Calculated properties

Q: What does HSE06 give for Cd on the In site in D019 Ni3In (1 in 6) (remark: doubtful)?
A: The substitutional energy is 0.15 eV.

Q: What does r2SCAN give for Co on the Be site in zinc-blende BeSe [F-43m] (1 in 16)?
A: The substitutional energy is 1.48 eV.

Q: What does r2SCAN give for Se substituting for S (site 1 of 2) in AuAgS4 [P2/c] (1 in 16)?
A: The substitutional energy is 0.03 eV.

Task: estimate the r2SCAN result for Cl on the Se site (site 3 of 7) in ordered In0.25Ga0.75Se0.875S0.125 [P3m1] (1 in 21) (remark: doubtful: it includes the strain energy of another functional's geometry).
Answer: substitutional energy 1.07 eV

Q: What does r²SCAN+D3(BJ) give for Cd on the In site (next to 4 P) in In3Ga3P2As4 [P3m1] (1 in 9) (remark: doubtful: it includes the strain energy of another functional's geometry)?
A: The substitutional energy is 1.02 eV.

Task: estimate the HSE06 result for Au substituting for Mg in SrMg2H6 [P-31m] (1 in 6).
Answer: substitutional energy 2.42 eV

Task: estimate the MACE-MPA-0 (machine-learned potential) result for Cd substituting for Ag (site 4 of 5) in Ag5Al3 [R3m] (1 in 20).
Answer: substitutional energy 0.09 eV

Q: What does HSE06 give for Cr on the W site in hafnium tungsten ruthenium carbide (HfWRuC) [P-6m2] (1 in 8)?
A: The substitutional energy is 1.68 eV.

Q: What does GAM give for Bi on the Te site (site 6 of 6) in cadmium mercury zinc telluride (Cd3Hg2ZnTe6) [P1] (1 in 18) (remark: doubtful: it includes the strain energy of another functional's geometry)?
A: The substitutional energy is 1.84 eV.

Task: estimate the MACE-MPA-0 (machine-learned potential) result for Na on the Al site (6-fold site) in Pt2Al3 intermetallic [P-3m1] (1 in 18).
Answer: substitutional energy 1.97 eV

Task: estimate the PET-MAD-S 1.6 (machine-learned potential) result for Ga on the B site in palladium nickel boride (PdNi2B) [Cmcm] (1 in 6).
Answer: substitutional energy 0.64 eV

Task: estimate the r2SCAN result for Ag on the Cu site in potassium copper antimonide (K5CuSb2) [R-3m] (1 in 4).
Answer: substitutional energy -0.29 eV

Task: estimate the HSE06 result for Ni on the Mg site in α-Mg3N2 (1 in 24).
Answer: substitutional energy 1.71 eV

Task: estimate the PBEsol result for Al substituting for Zn in stannite Cu2ZnGeSe4 [I-42m] (1 in 4).
Answer: substitutional energy -0.07 eV

Task: estimate the r2SCAN result for In on the Si site in HfGe2Si3N8 [R-3m] (1 in 6).
Answer: substitutional energy 5.19 eV

Task: estimate the r2SCAN result for Te on the P site (site 3 of 4) in In5AlP4As2 [Pm] (1 in 16) (remark: doubtful).
Answer: substitutional energy 0.86 eV

Q: What does r2SCAN give for Te on the Sb site in strontium zinc antimonide (Sr2ZnSb2) [Ibam] (1 in 12)?
A: The substitutional energy is -0.57 eV.

Task: estimate the SevenNet-0 (machine-learned potential) result for Sn substituting for Sb in MgPd2Sb [Fm-3m] (1 in 8).
Answer: substitutional energy -0.29 eV

Task: estimate the r2SCAN result for Pd substituting for Cu in Ag2CuAl2 [R3m] (1 in 7).
Answer: substitutional energy -1.12 eV

Q: What does PBEsol give for N substituting for O (next to 2 Ti) in Ba3Ti2PbO9 [P-3m1] (1 in 18)?
A: The substitutional energy is 5.09 eV.

Q: What does optB86b-vdW give for Sb substituting for Te (next to 1 Ti and 2 Zr) in HfZr2TiTe8 [P2/m] (1 in 16) (remark: doubtful: it includes the strain energy of another functional's geometry)?
A: The substitutional energy is 1.13 eV.

Q: What does r2SCAN give for Pb on the As site in Cu3AsS4 [P-43m] (1 in 4)?
A: The substitutional energy is -0.49 eV.

Q: What does r2SCAN give for Tl substituting for Al in MgAlB4 [P6/mmm] (1 in 4) (remark: doubtful)?
A: The substitutional energy is 5.63 eV.

Q: What does HSE06 give for Ag substituting for Pt in BaPtSi3 [I4mm] (1 in 5) (remark: doubtful: it includes the strain energy of another functional's geometry)?
A: The substitutional energy is 2.36 eV.

Task: estimate the r²SCAN+D3(BJ) result for Sr substituting for K (next to 3 Bi and 6 K) in RbK2Bi [P-6m2] (1 in 12).
Answer: substitutional energy -0.23 eV

Task: estimate the rVV10 result for Sb substituting for Sn (site 3 of 3) in TiSn3S4Se4 [Pm] (1 in 6).
Answer: substitutional energy 0.68 eV

Q: What does MS-PBEl give for Ge on the Co site in β-CoGa (1 in 16) (remark: doubtful: it includes the strain energy of another functional's geometry)?
A: The substitutional energy is 1.81 eV.

Q: What does PBEsol give for Zn on the Ga site (10-fold site) in YRuGa3 intermetallic [Pm-3m] (1 in 18)?
A: The substitutional energy is 0.53 eV.

Task: estimate the HSE06 result for Rh on the Mg site in wolframite-type MgWO4 (1 in 4).
Answer: substitutional energy 5.51 eV

Q: What does r2SCAN give for Bi on the Sn site in Zr5BSn3 [P63/mcm] (1 in 12)?
A: The substitutional energy is 0.29 eV.

Task: estimate the PBEsol result for As substituting for Te (3-fold site) in BaYAgTe3 [Cmcm] (1 in 18) (remark: doubtful).
Answer: substitutional energy 1.40 eV

Q: What does PET-OMat-S (machine-learned potential) give for S on the Se site in hafnium selenide (Hf5Se4) [I4/m] (1 in 12)?
A: The substitutional energy is -0.33 eV.